With HSE06, we obtain for rutile-type osmium dioxide (relaxed using the r2SCAN functional) a ballistic conductance per area (across the (001) plane) of 0.303 ×10¹⁵ S/m², a ballistic conductance per area (across the (100) plane) of 0.392 ×10¹⁵ S/m², a ballistic conductance per area (across the (110) plane) of 0.386 ×10¹⁵ S/m², a ballistic conductance per area (across the (101) plane) of 0.356 ×10¹⁵ S/m² and a ballistic conductance per area (across the (111) plane) of 0.360 ×10¹⁵ S/m².
With HSE06, we obtain for CaCu2Ge2 (space group I4/mmm) (r2SCAN structure) a ballistic conductance per area (across the (001) plane) of 0.690 ×10¹⁵ S/m², a ballistic conductance per area (across the (100) plane) of 0.539 ×10¹⁵ S/m², a ballistic conductance per area (across the (110) plane) of 0.541 ×10¹⁵ S/m², a ballistic conductance per area (across the (101) plane) of 0.571 ×10¹⁵ S/m² and a ballistic conductance per area (across the (111) plane) of 0.555 ×10¹⁵ S/m².
With r²SCAN, we obtain for CsCl-type ruthenium monosilicide (relaxed using the r2SCAN functional) a ballistic conductance per area (across the (001) plane) of 0.428 ×10¹⁵ S/m², a ballistic conductance per area (across the (110) plane) of 0.424 ×10¹⁵ S/m² and a ballistic conductance per area (across the (111) plane) of 0.428 ×10¹⁵ S/m².
Calculations on CrB-type strontium monosilicide (space group Cmcm) (r²SCAN geometry, c < a < b setting) with PBEsol yield a ballistic conductance per area (across the (111) plane) of 0.237 ×10¹⁵ S/m².
Calculations on RhSn (space group P213) (r2SCAN structure) with PBEsol yield a ballistic conductance per area (across the (001) plane) of 0.160 ×10¹⁵ S/m², a ballistic conductance per area (across the (110) plane) of 0.161 ×10¹⁵ S/m² and a ballistic conductance per area (across the (111) plane) of 0.163 ×10¹⁵ S/m².
With r²SCAN, we obtain for La3TlC (space group Pm-3m) (relaxed using the r2SCAN functional) a ballistic conductance per area (across the (001) plane) of 0.216 ×10¹⁵ S/m², a ballistic conductance per area (across the (110) plane) of 0.217 ×10¹⁵ S/m² and a ballistic conductance per area (across the (111) plane) of 0.219 ×10¹⁵ S/m².
Calculations on Y2Ni12P7 (space group P-6) (relaxed using the r2SCAN functional) with PBEsol yield a ballistic conductance per area (across the (0001) plane) of 0.406 ×10¹⁵ S/m², a ballistic conductance per area (across the (10-10) plane) of 0.161 ×10¹⁵ S/m², a ballistic conductance per area (across the (11-20) plane) of 0.162 ×10¹⁵ S/m² and a ballistic conductance per area (across the (10-11) plane) of 0.376 ×10¹⁵ S/m².
With PBEsol, we obtain for LuRh3C (space group Pm-3m) (relaxed using the r2SCAN functional) a ballistic conductance per area (across the (001) plane) of 0.0765 ×10¹⁵ S/m², a ballistic conductance per area (across the (110) plane) of 0.0680 ×10¹⁵ S/m² and a ballistic conductance per area (across the (111) plane) of 0.0679 ×10¹⁵ S/m².
Calculations on Ba3Al5 (space group P63/mmc) (r2SCAN structure) with PBEsol yield a ballistic conductance per area (across the (0001) plane) of 0.257 ×10¹⁵ S/m², a ballistic conductance per area (across the (10-10) plane) of 0.177 ×10¹⁵ S/m², a ballistic conductance per area (across the (11-20) plane) of 0.179 ×10¹⁵ S/m² and a ballistic conductance per area (across the (10-11) plane) of 0.202 ×10¹⁵ S/m².
With r²SCAN, we obtain for gallium (space group Cmcm) (remark: not checked against measurements; the lattice has imaginary phonons at 295 K in one or more functionals) a ballistic conductance per area (across the (001) plane) of 1.22 ×10¹⁵ S/m², a ballistic conductance per area (across the (100) plane) of 0.898 ×10¹⁵ S/m², a ballistic conductance per area (across the (010) plane) of 0.971 ×10¹⁵ S/m², a ballistic conductance per area (across the (110) plane) of 0.915 ×10¹⁵ S/m², a ballistic conductance per area (across the (101) plane) of 1.09 ×10¹⁵ S/m² and a ballistic conductance per area (across the (011) plane) of 1.15 ×10¹⁵ S/m².
With RPBE, we obtain for alpha-titanium (space group P63/mmc) (remark: not checked against measurements; the lattice has imaginary phonons at 295 K in one or more functionals) a ballistic conductance per area (across the (0001) plane) of 0.686 ×10¹⁵ S/m², a ballistic conductance per area (across the (10-10) plane) of 0.597 ×10¹⁵ S/m², a ballistic conductance per area (across the (11-20) plane) of 0.615 ×10¹⁵ S/m², a ballistic conductance per area (across the (10-11) plane) of 0.622 ×10¹⁵ S/m² and a ballistic conductance per area (mean over all planes) of 0.632 ×10¹⁵ S/m².
Calculations on Mn5Si3-type Zr5Si3 (relaxed using the r2SCAN functional) with PBEsol yield a ballistic conductance per area (across the (0001) plane) of 0.336 ×10¹⁵ S/m², a ballistic conductance per area (across the (10-10) plane) of 0.241 ×10¹⁵ S/m², a ballistic conductance per area (across the (11-20) plane) of 0.242 ×10¹⁵ S/m² and a ballistic conductance per area (across the (10-11) plane) of 0.322 ×10¹⁵ S/m².
Calculations on Y3PbC (space group Pm-3m) (relaxed using the r2SCAN functional) with HSE06 yield a ballistic conductance per area (across the (001) plane) of 0.367 ×10¹⁵ S/m², a ballistic conductance per area (across the (110) plane) of 0.344 ×10¹⁵ S/m² and a ballistic conductance per area (across the (111) plane) of 0.342 ×10¹⁵ S/m².
Calculations on CaAuIn (space group Pnma) (r2SCAN structure, axes b < a < c) with PBEsol yield a ballistic conductance per area (across the (001) plane) of 0.373 ×10¹⁵ S/m², a ballistic conductance per area (across the (100) plane) of 0.301 ×10¹⁵ S/m², a ballistic conductance per area (across the (010) plane) of 0.409 ×10¹⁵ S/m², a ballistic conductance per area (across the (110) plane) of 0.389 ×10¹⁵ S/m², a ballistic conductance per area (across the (101) plane) of 0.353 ×10¹⁵ S/m² and a ballistic conductance per area (across the (011) plane) of 0.409 ×10¹⁵ S/m².
Calculations on BaAu (space group Pnma) (r2SCAN-relaxed structure, b < c < a) with PBEsol yield a ballistic conductance per area (across the (111) plane) of 0.305 ×10¹⁵ S/m².
With r2SCAN + spin-orbit coupling, we obtain for Ta3B2 (space group P4/mbm) (r2SCAN structure) a ballistic conductance per area (across the (001) plane) of 0.609 ×10¹⁵ S/m², a ballistic conductance per area (across the (100) plane) of 0.436 ×10¹⁵ S/m², a ballistic conductance per area (across the (110) plane) of 0.428 ×10¹⁵ S/m², a ballistic conductance per area (across the (101) plane) of 0.557 ×10¹⁵ S/m² and a ballistic conductance per area (across the (111) plane) of 0.527 ×10¹⁵ S/m².
With r²SCAN, we obtain for YPt2Si2 (space group I4/mmm) (relaxed using the r2SCAN functional) a ballistic conductance per area (across the (001) plane) of 0.731 ×10¹⁵ S/m², a ballistic conductance per area (across the (100) plane) of 0.617 ×10¹⁵ S/m², a ballistic conductance per area (across the (110) plane) of 0.601 ×10¹⁵ S/m², a ballistic conductance per area (across the (101) plane) of 0.653 ×10¹⁵ S/m² and a ballistic conductance per area (across the (111) plane) of 0.623 ×10¹⁵ S/m².
With HSE06, we obtain for LuAl (space group Pbcm) (r²SCAN geometry, c < a < b setting) a ballistic conductance per area (across the (111) plane) of 0.324 ×10¹⁵ S/m².
Calculations on LaAuBi2 (space group P4/nmm) (relaxed using the r2SCAN functional) with PBEsol (remark: without dispersion, so weakly bound layers or chains may lie too far apart) yield a ballistic conductance per area (across the (001) plane) of 0.231 ×10¹⁵ S/m², a ballistic conductance per area (across the (100) plane) of 0.408 ×10¹⁵ S/m², a ballistic conductance per area (across the (110) plane) of 0.362 ×10¹⁵ S/m², a ballistic conductance per area (across the (101) plane) of 0.387 ×10¹⁵ S/m² and a ballistic conductance per area (across the (111) plane) of 0.353 ×10¹⁵ S/m².
Calculations on LiMgAuSn (space group F-43m) (relaxed using the r2SCAN functional) with PBEsol (remark: the lattice has imaginary phonons at 295 K in one or more functionals) yield a ballistic conductance per area (across the (001) plane) of 0.290 ×10¹⁵ S/m², a ballistic conductance per area (across the (110) plane) of 0.290 ×10¹⁵ S/m² and a ballistic conductance per area (across the (111) plane) of 0.302 ×10¹⁵ S/m².
Calculations on TiIrGe (space group Pnma) (structure optimized with r2SCAN, axes chosen so that c > a > b) with PBEsol yield a ballistic conductance per area (across the (001) plane) of 0.517 ×10¹⁵ S/m², a ballistic conductance per area (across the (100) plane) of 0.387 ×10¹⁵ S/m², a ballistic conductance per area (across the (010) plane) of 0.401 ×10¹⁵ S/m², a ballistic conductance per area (across the (110) plane) of 0.385 ×10¹⁵ S/m², a ballistic conductance per area (across the (101) plane) of 0.455 ×10¹⁵ S/m² and a ballistic conductance per area (across the (011) plane) of 0.446 ×10¹⁵ S/m².
Calculations on Hf3Au2Al (space group Fd-3m) (relaxed using the r2SCAN functional) with PBEsol yield a ballistic conductance per area (across the (001) plane) of 0.247 ×10¹⁵ S/m², a ballistic conductance per area (across the (110) plane) of 0.243 ×10¹⁵ S/m² and a ballistic conductance per area (across the (111) plane) of 0.245 ×10¹⁵ S/m².
With RPBE, we obtain for ZrAu3 (space group Pmmn) (cell chosen so that a < b) (remark: not checked against measurements) a ballistic conductance per area (across the (111) plane) of 0.507 ×10¹⁵ S/m² and a ballistic conductance per area (mean over all planes) of 0.528 ×10¹⁵ S/m².
With r²SCAN, we obtain for LiAg2Al (space group Fm-3m) (r2SCAN structure) a ballistic conductance per area (across the (001) plane) of 0.854 ×10¹⁵ S/m², a ballistic conductance per area (across the (110) plane) of 0.843 ×10¹⁵ S/m² and a ballistic conductance per area (across the (111) plane) of 0.871 ×10¹⁵ S/m².